First-principles data

HSE06+D3(BJ) gives monoclinic Sn6Se11S (Cm) (remark: doubtful: it includes the strain energy of another functional's geometry) a mixing energy relative to SnS2 and SnSe2 in the R-3m structure of 2.830 meV atom⁻¹.

LDA predicts that monoclinic Sn3Se4S2 (Cm) (remark: doubtful: it includes the strain energy of another functional's geometry) has a mixing energy relative to SnS2 and SnSe2 in the R-3m structure of 6.753 meV atom⁻¹.